r2SCAN+rVV10 run on monoclinic BaZrAs2O8 (C2/m, #12), Ge substitutional on As (Ge_As), 1 in 8 finished: net spin magnetization integrated over the cell = 1 Bohr magnetons, largest atomic spin magnetic moment = 0.754 Bohr magnetons